Task: estimate the N12 result for AuGaZr in F4̄3m, no. 216.
Answer: mean electron mass 0.23 electron masses

Task: estimate the HSEsol+SOC result for the (010) surface plane of CuNbSn in Pnma, no. 62 (7.8 Å slab).
Answer: calculated band gap 0.00 eV

Task: estimate the MACE-MPA-0 (machine-learned potential) result for the (110) surface plane of Ca₂LaNi in P4mm, no. 99 (5.0 Å slab).
Answer: surface energy 0.43 J/m²

Task: estimate the SOGGA result for calcium replacing magnesium (Ca_{Mg}) (next to 12 Mg) in Mg₃RuSc₂ in P4/mmm, no. 123 (1 in every 27 substituted) (remark: doubtful: it includes the strain energy of another functional's geometry).
Answer: substitution energy 0.09 eV